Computed values

At the PBEsol on HSE06 geometries level, carbon in an interstitial position (C_{i}) in ZB AsGa (charge state 0, S = 1, approximately Cs symmetry) shows a net spin on all the As atoms of 0.98 electrons, a net spin on all the C atoms of 0.69 electrons and a net spin on all the Ga atoms of 0.33 electrons.
At the r²SCAN on HSE06 geometries level, a defect pair of phosphorus on the silicon site and arsenic on the silicon site (PSi–AsSi) in alpha-quartz O2Si in P3221 (defect charge -1, electron spin 1/2, point symmetry ~C1) (remark: this charge is never the stable one) shows a net spin on all the As atoms of 0.67 electrons, a net spin on all the O atoms of 0.30 electrons, a net spin on all the P atoms of 0.01 electrons and a net spin on all the Si atoms of 0.02 electrons.